First-principles data

hexagonal Cu4Zr3Si2 (space group P-62m) by HSE06 => E_f -0.57 eV per atom
orthorhombic CuLi4PBrCl (space group Imm2) by PET-OMat-S (machine-learned potential) => E_f -1.04 eV per atom